Simulation summary

Compound	Case	Functional	Remark	net QTAIM charge of the adsorbate [e]	Vacuum level shift ΔE_vac due to adsorption [eV]
TaCl5/β-Si3N4(0001) adsorption system with site densities of 6.0 per nm² for OH and 6.0 per nm² for NH	coverage 0.67 × 10¹⁴ cm⁻², molecular state	r2SCAN+rVV10	the surface is metastable, as it has a lower form; a bond of the surface opens	-0.15	0.65